DFT results

polar Pca2₁ Hf₀.₅Zr₀.₅O₂ containing Y on 6.25% of cation sites together with compensating O-site vacancies on 1.56% of O sites, no applied stress, one SQS realization with cell contents Hf₁₅Zr₁₅Y₂O₆₃; PBEsol; a lattice parameter 5.253 Å; cell parameter b 5.050 Å; unit-cell parameter c 5.084 Å
polar Pca2₁ ZrO₂ containing Al on 6.25% of cation sites together with compensating O-site vacancies on 1.56% of O sites, (111) film, in-plane biaxial strain +1%, a single quasi-random Zr₃₀Al₂O₆₃ configuration; LDA (remark: not checked against measurements); a lattice parameter 5.216 Å; cell parameter b 5.013 Å; unit-cell parameter c 5.022 Å
layered hexagonal (held flat) GaN with Be on 16.7% of the cation sites and Sn on 16.7% of the cation sites, stress-free, one quasi-random Ga32Be8Sn8N48 cell; r2SCAN+rVV10 (remark: not checked against measurements); a lattice parameter 3.270 Å; unit-cell parameter c 4.878 Å
zinc blende Al₀.₇₅Sc₀.₂₅N doped with Hf on 18.8% of cation sites, charge-compensated by cation vacancies on 6.25% of cation sites, no applied stress, one SQS realization with cell contents Al₂₄Sc₁₂Hf₉N₄₈; PBEsol (remark: not checked against measurements); a lattice parameter 4.600 Å
Hf₀.₅Zr₀.₅O₂:Si (polar orthorhombic, Pca2_1) with Si on 3.12% of cation sites and 3.12% of O sites vacant, the vacancies uncompensated, no applied stress, one SQS realization with cell contents Zr₁₆Hf₁₅SiO₆₂; r2SCAN (remark: not checked against measurements); a lattice parameter 5.268 Å; cell parameter b 5.033 Å; unit-cell parameter c 5.082 Å
Y–Ga co-doped polar o-phase Hf₀.₅Zr₀.₅O₂ (Pca2_1) with Y on 3.12% and Ga on 3.12% of cation sites, compensated by vacancies on 1.56% of O sites, no applied stress, one SQS realization with cell contents Hf₁₅Zr₁₅YGaO₆₃; r2SCAN+rVV10 (remark: not checked against measurements); a lattice parameter 5.244 Å; cell parameter b 5.046 Å; unit-cell parameter c 5.076 Å
HfO₂:Si (Pca2₁, Si on 6.25% of cation sites), (001) film, in-plane biaxial strain -3%, a single quasi-random Hf₃₀Si₂O₆₄ configuration; r2SCAN+rVV10 (remark: not checked against measurements); a lattice parameter 5.112 Å; cell parameter b 4.838 Å; unit-cell parameter c 5.133 Å
polar Pca2₁ Hf₀.₅Zr₀.₅O₂ containing Gd on 12.5% of cation sites together with compensating O-site vacancies on 3.12% of O sites, (111) film, in-plane biaxial strain -2%, a single quasi-random Hf₁₄Zr₁₄Gd₄O₆₂ configuration; PBEsol (remark: not checked against measurements); a lattice parameter 5.211 Å; cell parameter b 5.055 Å; unit-cell parameter c 5.116 Å
perovskite BaTiO₃ with 2 Ti replaced by Hf in a supercell of 8 formula units, monoclinic Cm, one special quasirandom structure, stress-free, pseudocubic axes a ≤ b ≤ c; PBEsol (remark: not checked against measurements); unit cell parameter a 4.016 Å; unit-cell edge length b 4.016 Å; c-axis length 4.095 Å; formula-unit volume 66.03 Å^3; mean interoctahedral B–X–B bond angle 173.0 °; largest deviation of α, β or γ from 90° 0.2 °
wurtzite-type GaN with yttrium substituted on 16.7% of the cation sites, (0001) film, in-plane biaxial strain -1%, a single quasi-random Ga₄₀Y₈N₄₈ configuration; LDA (remark: not checked against measurements); a lattice parameter 3.225 Å; unit-cell parameter c 5.247 Å
aluminum- and tantalum-doped TiO₂ anatase (4 Al and 4 Ta in place of titanium in 8 formula units), minimum-energy configuration among those examined, no residual stress, sp. gr. P2/c, anatase parent-cell axes (a ≤ b); r2SCAN+rVV10 (remark: not checked against measurements); unit cell parameter a 3.763 Å; unit-cell edge length b 3.763 Å; c-axis length 9.574 Å; formula-unit volume 33.90 Å^3; largest deviation of α, β or γ from 90° 0.2 °
Mg/Nb co-substituted GaN in the layered hexagonal phase, kept flat, with cation-site fractions of 33.3% and 16.7%, respectively, no applied stress, one SQS realization with cell contents Ga₂₄Mg₁₆Nb₈N₄₈; r2SCAN (remark: not checked against measurements); a lattice parameter 3.471 Å; unit-cell parameter c 4.458 Å
wurtzite-type Al₀.₆₇Sc₀.₃₃N with indium substituted on 16.7% of the cation sites, no applied stress, one SQS realization with cell contents Al₂₄Sc₁₆In₈N₄₈; r2SCAN (remark: not checked against measurements); a lattice parameter 3.330 Å; unit-cell parameter c 5.155 Å
rs-GaN doped with 4.17 cation% Be and 4.17 anion% O, no applied stress, one SQS realization with cell contents Ga₄₆Be₂N₄₆O₂; LDA (remark: not checked against measurements); a lattice parameter 4.179 Å
wurtzite-type ZnO with beryllium substituted on 25% of the cation sites, (0001) film, in-plane biaxial strain -2%, a single quasi-random Zn₃₆Be₁₂O₄₈ configuration; PBEsol (remark: not checked against measurements); a lattice parameter 3.030 Å; unit-cell parameter c 5.080 Å
polar orthorhombic (Pca21) Hf0.5Zr0.5O2 with Sr on 3.12% of the cation sites and compensating vacancies on 1.56% of the O sites, (001) film at +1% biaxial strain, one quasi-random Zr16Hf15SrO63 cell; r2SCAN+rVV10 (remark: not checked against measurements); a lattice parameter 5.314 Å; cell parameter b 5.097 Å; unit-cell parameter c 5.056 Å